Computed values

a free-standing (101) film of 3 cation layers cut from monoclinic (P21/c) ZrO2, bare by r2SCAN+rVV10 (remark: this method missed its lab check; it may have no barrier to the lower form; only metastable) → interlayer relaxation between cation layers 1 and 2 relative to the bulk (numbered from the surface, averaged over both faces) -6.9 %
unsupported 6-cation-layer HfO2 (001) slab cleaved from the monoclinic P21/c phase, after adsorption of 2 NH3 per 26 Å² on each of the two surfaces by r2SCAN+rVV10 (remark: not checked against measurements) → interlayer relaxation between cation layers 1 and 2 relative to the bulk (numbered from the surface, averaged over both faces) 0.6 %, interlayer relaxation between cation layers 2 and 3 relative to the bulk (numbered from the surface, averaged over both faces) -0.1 %, interlayer relaxation between cation layers 3 and 4 relative to the bulk (numbered from the surface, averaged over both faces) 0.1 %